Calculated properties

4H-SiC, chlorine at the carbon position adjacent to the hydrogen interstitial (Cl$_{C}$–H$_{i}$), 4H polytype, charge -1, spin 1/2, on the hexagonal site of C, about C1 symmetry, nucleus: C with 4 Si at 1.87 to 1.89 Å, 4.39 Å from the atom with the most spin | DD-PBE0 on HSE06 geometries | isotropic ¹³C hyperfine coupling constant: 23.9 MHz | anisotropic ¹³C HFC A$_{aniso}$ (A∥ = A$_{iso}$ + 2A_aniso): 1.35 MHz | local spin population from Voronoi analysis: 0.015 electrons
C (Fd-3m), F on C's site, charge +2, spin 1/2, about C3v symmetry, nucleus: C with 3 C at 1.47 to 1.48 Å, with the most spin, mean of 3 alike | HSE06 | isotropic ¹³C hyperfine coupling constant: 45.7 MHz | anisotropic ¹³C HFC A$_{aniso}$ (A∥ = A$_{iso}$ + 2A_aniso): 29.1 MHz | local spin population from Voronoi analysis: 0.245 electrons | s-projected spin magnetization within the atom's PAW sphere: 0.012 electrons | atomic p spin population ρ$_p$ (PAW sphere): 0.158 electrons